DFT results

[r2SCAN+D3(BJ)] HfLi2Br6 (space group P-31m) (remark: without LO-TO splitting): top zone-centre optical mode = 277 cm⁻¹
[r2SCAN] Ti2InB6 (space group R-3m) (remark: without LO-TO splitting): top zone-centre optical mode = 889 cm⁻¹
[LDA] body-centered cubic SF6, at a pressure of 2 GPa (remark: without LO-TO splitting): top zone-centre optical mode = 887 cm⁻¹
[r2SCAN] YMg2As2 (space group P-3m1) (remark: without LO-TO splitting): top zone-centre optical mode = 289 cm⁻¹
[PBEsol] Zn2Cd2S3Se (space group R3m) (remark: without LO-TO splitting): top zone-centre optical mode = 326 cm⁻¹
[PET-OMat-S (machine-learned potential)] HgCd5S2Te4 (space group P3m1) (remark: without LO-TO splitting): top zone-centre optical mode = 265 cm⁻¹
[LDA] Ga2TiZn (space group P4/mmm), using the MgTiGa2 cell parameters (remark: without LO-TO splitting): top zone-centre optical mode = 248 cm⁻¹
[rVV10] Sn2SSeTe2 (space group P3m1), +1% biaxial strain in the (0001) plane (remark: doubtful: it relaxed to a cell whose proportions differ from the given one's by over 8%; without LO-TO splitting): top zone-centre optical mode = 222 cm⁻¹
[PBEsol] Ga2Mg6N (space group Fm-3m) (remark: without LO-TO splitting): top zone-centre optical mode = 481 cm⁻¹
[HSE06] SnPdLuLi (space group F-43m) (remark: without LO-TO splitting): top zone-centre optical mode = 343 cm⁻¹
[HSE06] CuTaGe (space group P6_3/mmc), using the ZrCuGe cell parameters (remark: without LO-TO splitting): top zone-centre optical mode = 247 cm⁻¹
[r2SCAN] Ti3Pt (space group Pm-3n) (remark: without LO-TO splitting): top zone-centre optical mode = 308 cm⁻¹
[PBEsol] LiNaTe (space group P4/nmm) (remark: without LO-TO splitting): top zone-centre optical mode = 364 cm⁻¹
[PBEsol] AuTa (space group Cmme) (remark: without LO-TO splitting): top zone-centre optical mode = 185 cm⁻¹
[LDA] Co2NiAl (space group P4/mmm), at 12 GPa (remark: without LO-TO splitting): top zone-centre optical mode = 404 cm⁻¹
[r2SCAN] Sn3PdAu4 (space group Pmm2) (remark: without LO-TO splitting): top zone-centre optical mode = 171 cm⁻¹